LDA predicts that polar orthorhombic (Pca21) Hf<sub>0.5</sub>Zr<sub>0.5</sub>O<sub>2</sub> with Ca on 6.25% of the cation sites and Nb on 12.5% of the cation sites (zero stress, single Hf<sub>13</sub>Zr<sub>13</sub>Nb<sub>4</sub>Ca<sub>2</sub>O<sub>64</sub> SQS cell, homogeneous polarization switching with polar and spacer layers interchanged) (remark: not checked against measurements) has an activation barrier for ferroelectric switching of 48.4 meV per formula unit, a reaction energy of polarization switching, E<sub>final</sub> − E<sub>initial</sub>, without dopant rearrangement of 4.8 meV per formula unit and a ½ΔP on switching, c-axis component of 57.0 μC/cm2.
rev-vdW-DF2//r²SCAN+rVV10 predicts that an inhibitor layer of methanesulfonic acid (bound by MeSO3H + NH2* → CH3SO3* + NH3) on NH<sub>2</sub>/NH-terminated amorphous Si<sub>3</sub>N<sub>4</sub> (4.3 NH<sub>2</sub>/nm², 4.3 NH/nm²) (simulation cell cross-section 1.16 nm²) (remark: r2SCAN+rVV10 missed its lab check on layers' densities and losses; one patch of a glass that a learned potential made; the slab has a lower form) has a saturation coverage, until sites run out or further molecules gain over 0.8 eV less than the first of 3.4 molecules per nm².
transition-state theory on r²SCAN-D4//PBE0-D3(BJ) predicts that the gas-phase reaction GaMe2(OEt) → GaMe2(OH) + C2H4 (remark: not checked against measurements) has a log10 of the high-pressure-limit rate constant in s⁻¹ at 200 °C of -13.8, a log10 of the high-pressure-limit rate constant in s⁻¹ at 300 °C of -8.9 and a log10 of the high-pressure-limit rate constant in s⁻¹ at 400 °C of -5.5.
harmonic transition-state theory on r²SCAN+rVV10//rev-vdW-DF2 predicts that the elementary step Ti(N(CH<sub>3</sub>)<sub>2</sub>)(NH<sub>3</sub>)* → Ti(NH<sub>3</sub>)* + N(CH<sub>3</sub>)<sub>2</sub>* over N–Ti-terminated TiN(100) (remark: the same calculation in rev-vdW-DF2 missed its lab check on barriers; only an estimate, as no saddle converged) has a log10 of the forward rate constant in s⁻¹ at 200 °C of -1.0, a log10 of the forward rate constant in s⁻¹ at 300 °C of 1.7, a log10 of the forward rate constant in s⁻¹ at 400 °C of 3.6 and a log10(k<sub>rev</sub>/s⁻¹) at 300 °C, per site at unit coverages of 13.1.
PBEsol + Boltzmann transport gives C15 ScAl<sub>2</sub> (remark: the same calculation in r2SCAN missed its lab check) a λ<sub>mfp</sub> at 295 K, from ρλ/ρ<sub>e</sub>-ph of 7.50 nm and a current-weighted average mean free path of electrons at 295 K of 8.38 nm.
HSE06 predicts that a substitutional Ge impurity at the Al site (GeAl) in alpha-Al<sub>2</sub>O<sub>3</sub> (charge -2, spin 1/2, about C3 symmetry, nucleus: Al with 6 O at 1.87 to 2.06 Å, 2.94 Å from the atom with the most spin) (remark: this charge is never the stable one) has an aluminum-27 nuclear quadrupole coupling eQV_zz/h of 4.09 MHz, a quadrupole asymmetry parameter of 0.00, a ∫(ρ↑ − ρ↓) dV over the atom's Voronoi cell of 0.063 electrons, a s-projected spin magnetization within the atom's PAW sphere of 0.004 electrons, a net p-electron spin within the atom's projector augmented-wave sphere of 0.008 electrons and a d-orbital spin population in the atom's PAW sphere of 0.006 electrons.
CCSD(T)//ωB97X-D3(BJ) gives the gas-phase dissociative electron attachment e⁻ + BCl3(NHMe2) → BCl2(NHMe2) + Cl⁻ (remark: not checked against measurements) a thermochemical threshold E<sub>th</sub>(0 K) of 1.44 eV.
r²SCAN + a Boltzmann size-effect model predicts that PbHf<sub>2</sub>C MAX phase (J ∥ [1-100] on (11-20), single crystal, Fuchs-Sondheimer-type diffuse surfaces with p = 0) (remark: not checked against measurements; its bulk resistivity comes from a calculation that missed its lab check) has a film resistivity ρ at t = 5 nm, T = 295 K of 22.5 micro-ohm cm, a film resistivity ρ at t = 10 nm, T = 295 K of 17.6 micro-ohm cm and a film resistivity ρ at t = 20 nm, T = 295 K of 14.9 micro-ohm cm.
r²SCAN on HSE06 geometries gives a vacancy on the Zr sublattice (VZr) in ZrSiO<sub>4</sub> [I4<sub>1</sub>/amd] (q = +1, S = 1/2, approximately C1 symmetry) (remark: the state is in doubt) an integrated spin density summed over all O sites of 1.02 electrons, an integrated spin density summed over all Si sites of -0.01 electrons and an integrated spin density summed over all Zr sites of -0.01 electrons.
optB88-vdW//rev-vdW-DF2 predicts that CH₂CNC on O-precovered Ru(0001) (9.8 O/nm²) (periodic surface cell of 1.02 square nanometres) (remark: the same calculation in rev-vdW-DF2 missed its lab check on clean surfaces) has a formation energy E<sub>f</sub> with respect to gaseous CH<sub>4</sub>, NH<sub>3</sub> and H<sub>2</sub> of 5.34 eV and a change in adsorption energy relative to the clean surface (positive = weaker binding) of 1.51 eV.
rev-vdW-DF2 with HSE06 band edges predicts that a substitutional Sn impurity at the Nb site (SnNb) in B-Nb<sub>2</sub>O<sub>5</sub> [C2/c] (Δμ<sub>i</sub> = 0 for all elements, relative to the elemental phases) (remark: not checked against measurements) has an E<sub>form</sub> (E<sub>F</sub> at midgap) of 4.96 eV and a defect charge state q (E<sub>F</sub> at midgap) of -1 e.
PBEsol ΔSCF on r²SCAN+rVV10 geometries predicts that a surface Al atom (bonded to 6 Ru and 4 Al, and to Ta of the adsorbate; level with the adsorbate-free surface's top heavy atom; one of 2 alike) beside reacted TaCl5 (split into Cl4Ta (on Al and Ru) and Cl (on Al and Ru)) on bare (110) face of RuAl (at a coverage of 1.00/nm²) (remark: its lab check passed, but had no case like this; other products may be lower) has a XPS chemical shift of Al 2p3/2 from the substrate component of 0.31 eV.
RPBE//rev-vdW-DF2 gives C<sub>2</sub>H<sub>5</sub> on β-Mo<sub>2</sub>N(001) with both Mo and N atoms in the terminating layer (remark: the same calculation in rev-vdW-DF2 missed its lab check) a formation energy ΔE<sub>f</sub> with respect to gaseous CH<sub>4</sub> and H<sub>2</sub> of 1.60 eV.
r²SCAN + T-matrix and Boltzmann transport gives Mg on In's site in bixbyite In2O3 [Ia-3] (C2-symmetric In site, charge +1, no free-carrier scattering, 1e20 defects/cm³) (remark: this method missed its lab check on dopants that give free carriers) an average phonon-defect scattering rate at 0.5 THz due to the mass difference only of 0.0095 ns⁻¹, an average phonon-defect scattering rate at 1 THz due to the mass difference only of 0.14 ns⁻¹, an average phonon-defect scattering rate at 1.5 THz due to the mass difference only of 0.67 ns⁻¹, an average phonon-defect scattering rate at 2 THz due to the mass difference only of 2.0 ns⁻¹, an average phonon-defect scattering rate at 3 THz due to the mass difference only of 9.3 ns⁻¹ and an average phonon-defect scattering rate at 4 THz due to the mass difference only of 32 ns⁻¹.
optB88-vdW//rev-vdW-DF2 gives the iridium (111) surface with adsorbed BH (cell cross-section 1.03 nm^2) an E<sub>form</sub> per adsorbate (mean, 15.5 nm⁻², reference states BH<sub>3</sub>(g), H<sub>2</sub>(g)) of -1.91 eV, an E<sub>form</sub> per adsorbate (mean, 17.4 nm⁻², reference states BH<sub>3</sub>(g), H<sub>2</sub>(g)) of -1.68 eV, an E<sub>form</sub> per adsorbate (mean, 21.3 nm⁻², reference states BH<sub>3</sub>(g), H<sub>2</sub>(g)) of -1.34 eV and an E<sub>form</sub> per adsorbate (mean, 23.3 nm⁻², reference states BH<sub>3</sub>(g), H<sub>2</sub>(g)) of -1.17 eV.
r2SCAN gives N at the bcc Mo Σ13 (510)[001] symmetric tilt boundary (solute coverage of one atom per 0.76 nm²) (remark: this method missed its lab check) a min E<sub>seg</sub> vs. interstitial solute in bulk Mo (E<sub>seg</sub> < 0: segregation favored) of -1.93 eV.
r²SCAN+rVV10 gives Au_6/1T-HfS<sub>2</sub> (monolayer) (most stable configuration found, no reaction with the surface) (remark: this method missed its lab check; rests on an intact structure that is metastable against reacting with the surface) an energy released per atom when isolated adatoms aggregate into the cluster (positive if exothermic) of 1.27 eV and a detachment energy of one atom to an isolated adatom of 1.55 eV.
r²SCAN + transition-state theory with r²SCAN vibrations gives Si_Pd-V_Pd pair in PdSi [Pnma] (remark: this method missed its lab check on diffusion in compounds; a lower path may exist) a lg D of the migrating defect in the [001] direction (c axis), D in cm² s⁻¹, 300 °C of -20.2.
HSE06 ΔSCF on r²SCAN geometries predicts that As on Ge's site next to Si on Ge's site in diamond-cubic Ge [Fd-3m] (at the measured lattice, charge +1, atom: Si with 3 Ge at 2.41 Å and 1 As at 2.43 Å, part of the defect) (remark: such values missed their lab check; one k-point can split like atoms by about 0.3 eV; the frozen core may make Si's shifts 10 to 20% too large) has a ΔE<sub>B</sub>(Si 2p) relative to Si_Ge (q = 0) of 0.61 eV.
rev-vdW-DF2 predicts that atomic Br adsorbed on Si-terminated C54-TiSi2(111) has a nearest-neighbour Br_ads–Si_surf distance of 2.41 Å and a nearest-neighbour Br_ads–Ti_surf distance of 2.86 Å.
r2SCAN predicts that an O atom (bonded to 1 In, 1 Ga and 1 Zn; 3.55 Å from the defect) at an O vacancy (charge 0; the missing O was bonded to 1 In, 2 Ga and 1 Zn; nearest metals In at 1.2 Å, Ga at 1.7 Å, Ga at 2.3 Å, Zn at 2.6 Å and In at 3.6 Å) in amorphous InGaZnO<sub>4</sub> generated with a cooling rate of 270 K/ps (remark: not checked against measurements; a learned potential made the glass; with the core hole its sign may differ) has an O 1s binding energy shift in the initial-state approximation, relative to the O mean in the pristine film of 0.14 eV and an O 1s BE shift (initial state only, same atom, defective minus pristine) of 0.34 eV.
PBE0-D3(BJ) predicts that the gas-phase reaction [Mg(SMe)2]2 → 2 Mg(SMe)2 (remark: not checked against measurements) has an enthalpy of dissociation at 298 K of 223.8 kJ mol⁻¹ and a reaction entropy at 298 K and 1 bar of 210 J/(mol K).
r²SCAN-D4//ωB97X-D3(BJ) predicts that the reaction CdI<sub>2</sub>(g) + e⁻ → CdI⁺(g) + I⁻(g) + e⁻ (remark: not checked against measurements) has a thermochemical threshold E<sub>th</sub>(0 K) of 8.07 eV.
RPBE//r²SCAN+rVV10 gives the etch step (*O)2Si(OH)2 + H2O(g) → (*O)Si(OH)3 + *OH (H2O breaking the Si-O back bond, with a neighbouring group of the surface as the proton's relay) on hydroxylated α-quartz SiO<sub>2</sub>(0001) (9.7 geminal silanols/nm²) (supercell cross-section 1.44 nm²) (remark: r2SCAN+rVV10 missed its lab check on barriers; a higher saddle may lie on the way) an activation energy from the adsorbed state of 2.34 eV, an energy of the transition state with respect to the infinitely separated reactants of 2.11 eV and an activation energy of the reverse reaction of 0.75 eV.